DFT results

## tetragonal Cr3Pt12Al intermetallic in P4/mmm, no. 123
OFR2 results
remark: doubtful: it includes the strain energy of another functional's geometry
E_f: -0.37 eV per atom

## monoclinic ordered TlBr0.8I0.2 in C2/m, no. 12, under biaxial strain of +1.5% in the (001) plane
PBEsol results
conduction-band effective mass: 0.30 mₑ

## BaMgZn2 in R3m
HSE06 results
V/N: 28.4 Å³/atom

## trigonal Ta3Co7NiAl intermetallic in P3m1, no. 156
HSEsol results
remark: doubtful: the cell isn't fully relaxed
near-Fermi-level density of states (DOS, window half-width ≈ 0.4 eV): 0.414 states/eV per atom
near-EF spin polarization: -8.76 %
largest local spin magnetic moment μ_spin: 2.070 μB

## anti-ReO3 copper nitride, under biaxial strain of -0.8% in the (110) plane
PET-OMAD-S+D3(BJ) (machine-learned potential) results
strain energy: 0.936 meV per atom
mean in-plane stress σ∥ (positive = tensile): -1.474 GPa

## monoclinic Co2AgCu intermetallic in Cm, no. 8
r²SCAN results
total magnetic moment per atom: 0.92 μB/atom

## cubic gallium (Ga) in Pa-3, no. 205
WC results
remark: doubtful
near-Fermi-level density of states (DOS, window half-width ≈ 0.2 eV): 0.373 states/eV per atom

## hexagonal BMg2N3Zn in P63/mmc, no. 194, under biaxial strain of -1.5% in the (0001) plane
HSE06 results
conduction-band effective mass: 0.29 mₑ

## hexagonal ordered GaSe0.75S0.25 in P63mc, no. 186, -1.2% strain applied along the [1-100] axis
LDA results
calculated minimum direct band gap: 0.969 eV

## orthorhombic B2BaGa2O7 in Cmcm, no. 63, under biaxial strain of -3% in the (001) plane
r²SCAN results
strain energy: 16.73 meV per atom
mean in-plane stress σ∥ (positive = tensile): -7.175 GPa

## tetragonal cadmium lead selenide (CdPb4Se5) in I4/mmm, no. 139
rSCAN results
V/N: 28.2 Å³/atom

## beta-tin selenide, under biaxial strain of +1.5% in the (001) plane
r2SCAN+rVV10 results
remark: doubtful: the gap is so narrow that the bands may be inverted
hole effective mass mh* harmonically averaged over directions: 0.105 mₑ
measured: unstrained SnSe (orthorhombic, Pnma): hole mass = 0.15 m_e (density-of-states)